GdBiSe3 (space group R3m) was studied in r²SCAN+rVV10, without spin-orbit coupling, averaged at 300 K, over all directions, where its average effective mass of holes equals 0.89 mₑ.

Within r²SCAN, without spin-orbit coupling, averaged at 300 K, over all directions, Mg3Nb6O11 (space group P-3m1) is found to have an average effective mass of holes of 2.11 mₑ.

Ba2Y2O5 (space group Pbam) was studied in r²SCAN, averaged at 300 K, over all directions, where its average effective mass of holes equals 6.47 mₑ.

Within r²SCAN+rVV10, without spin-orbit coupling, averaged at 300 K, over all directions, ZnSiAsP (space group I212121) is found to have an average effective mass of holes of 0.42 mₑ.

As1 In1 S4 (space group I-4, #82) was studied in r²SCAN+rVV10, without spin-orbit coupling, averaged at 300 K, over all directions, where its average effective mass of holes equals 1.20 mₑ.

Tl2PbMo2O8 (space group R-3m) was studied in r²SCAN+rVV10, without spin-orbit coupling, averaged at 300 K, over all directions, where its average effective mass of holes equals 1.79 mₑ.

Ge1 In1 Na1 Se4 (space group P21/c, #14) was studied in r²SCAN+rVV10, without spin-orbit coupling, averaged at 300 K, over all directions, where its average effective mass of holes equals 2.52 mₑ.

Within r²SCAN+rVV10, averaged at 300 K, wurtz-stannite Li2CdGeS4 is found to have an average effective mass of holes of 1.55 mₑ.